First-principles data

iridium (Ir) (space group Fm-3m, cubic) / RPBE on rescaled r2SCAN geometries (remark: not checked against measurements) / ballistic conductance per cross-sectional area of the bulk crystal for [011] transport at 300 K 1.99 ×10¹⁵ S/m²
rhodium silicide (RhSi) (space group P213, cubic) / r2SCAN meta-GGA (remark: not checked against measurements) / ballistic conductance per cross-sectional area of the bulk crystal for [1-21] transport at 300 K 0.0988 ×10¹⁵ S/m²
IrAl (space group Pm-3m, cubic) / RPBE on rescaled r2SCAN geometries (remark: not checked against measurements) / ballistic conductance per cross-sectional area of the bulk crystal for [011] transport at 300 K 0.321 ×10¹⁵ S/m²
rhodium aluminide (RhAl) (space group Pm-3m, cubic) / r2SCAN meta-GGA (remark: not checked against measurements) / ballistic conductance per cross-sectional area of the bulk crystal for [011] transport at 300 K 0.412 ×10¹⁵ S/m²
scandium trialuminide (Al3Sc) (space group Pm-3m, cubic) / r2SCAN meta-GGA (remark: not checked against measurements) / ballistic conductance per cross-sectional area of the bulk crystal for [110] transport at 300 K 0.571 ×10¹⁵ S/m²
iridium monosilicide (IrSi) (space group Pnma, orthorhombic) / PBEsol + non-self-consistent spin-orbit coupling on rescaled r2SCAN geometries (remark: not checked against measurements) / ballistic conductance per cross-sectional area of the bulk crystal for [10-1] transport at 300 K 0.262 ×10¹⁵ S/m²
Pd2Si (space group P-62m) / PBEsol + non-self-consistent spin-orbit coupling on rescaled r2SCAN geometries (remark: not checked against measurements) / ballistic conductance per cross-sectional area of the bulk crystal for [1-100] transport at 300 K 0.342 ×10¹⁵ S/m²
gold (Au) (space group Fm-3m, cubic) / r2SCAN meta-GGA (remark: not checked against measurements) / ballistic conductance per cross-sectional area of the bulk crystal for [100] transport at 300 K 0.867 ×10¹⁵ S/m²
osmium (Os) (space group P63/mmc, hexagonal) / PBEsol on rescaled r2SCAN geometries (remark: not checked against measurements) / ballistic conductance per cross-sectional area of the bulk crystal for [10-10] transport at 300 K 1.14 ×10¹⁵ S/m²
tantalum disilicide (TaSi2) (space group P6222, hexagonal) / RPBE on rescaled r2SCAN geometries (remark: not checked against measurements) / ballistic conductance per cross-sectional area of the bulk crystal for [11-20] transport at 300 K 0.370 ×10¹⁵ S/m²
cobalt disilicide (CoSi2) (space group Fm-3m, cubic) / RPBE on rescaled r2SCAN geometries (remark: not checked against measurements) / ballistic conductance per cross-sectional area of the bulk crystal for [10-1] transport at 300 K 0.783 ×10¹⁵ S/m²
Al (space group Fm-3m) / PBEsol on rescaled r2SCAN geometries (remark: not checked against measurements) / ballistic conductance per cross-sectional area of the bulk crystal for [110] transport at 300 K 1.46 ×10¹⁵ S/m²
tantalum phosphide (TaP) (space group I41md, tetragonal) / PBEsol on rescaled r2SCAN geometries (remark: not checked against measurements) / ballistic conductance per cross-sectional area of the bulk crystal for [11-1] transport at 300 K 0.0313 ×10¹⁵ S/m²
Co (space group Fm-3m) / RPBE on rescaled PBEsol geometries (remark: not checked against measurements) / ballistic conductance per cross-sectional area of the bulk crystal for [1-21] transport at 300 K 1.60 ×10¹⁵ S/m²
platinum (Pt) (space group Fm-3m, cubic) / DFT (PBEsol) (remark: not checked against measurements) / ballistic conductance per cross-sectional area of the bulk crystal for [001] transport at 300 K 2.19 ×10¹⁵ S/m²
NbAs (space group I41md) / r2SCAN meta-GGA (remark: not checked against measurements) / ballistic conductance per cross-sectional area of the bulk crystal for [010] transport at 300 K 0.0505 ×10¹⁵ S/m²
cobalt monosilicide (CoSi) (space group P213, cubic) / PBEsol + non-self-consistent spin-orbit coupling on rescaled r2SCAN geometries (remark: not checked against measurements) / ballistic conductance per cross-sectional area of the bulk crystal for [010] transport at 300 K 0.0743 ×10¹⁵ S/m²
ZrN (space group Fm-3m) / RPBE on rescaled r2SCAN geometries (remark: not checked against measurements) / ballistic conductance per cross-sectional area of the bulk crystal for [1-10] transport at 300 K 1.11 ×10¹⁵ S/m²
nickel monoaluminide (NiAl) (space group Pm-3m, cubic) / PBEsol on rescaled r2SCAN geometries (remark: not checked against measurements) / ballistic conductance per cross-sectional area of the bulk crystal for [1-21] transport at 300 K 1.05 ×10¹⁵ S/m²
ruthenium aluminide (RuAl) (space group Pm-3m, cubic) / r2SCAN meta-GGA (remark: not checked against measurements) / ballistic conductance per cross-sectional area of the bulk crystal for [10-1] transport at 300 K 1.36 ×10¹⁵ S/m²
Al3Ti (space group I4/mmm), D022 structure / RPBE on rescaled r2SCAN geometries (remark: not checked against measurements) / ballistic conductance per cross-sectional area of the bulk crystal for [110] transport at 300 K 0.479 ×10¹⁵ S/m²
ruthenium monosilicide (RuSi) (space group Pm-3m, cubic) / r2SCAN meta-GGA (remark: not checked against measurements) / ballistic conductance per cross-sectional area of the bulk crystal for [1-10] transport at 300 K 0.431 ×10¹⁵ S/m²
Nb (space group Im-3m) / RPBE on rescaled r2SCAN geometries (remark: not checked against measurements) / ballistic conductance per cross-sectional area of the bulk crystal for [001] transport at 300 K 1.89 ×10¹⁵ S/m²
W (space group Im-3m) / PBEsol on rescaled r2SCAN geometries (remark: not checked against measurements) / ballistic conductance per cross-sectional area of the bulk crystal for [011] transport at 300 K 0.907 ×10¹⁵ S/m²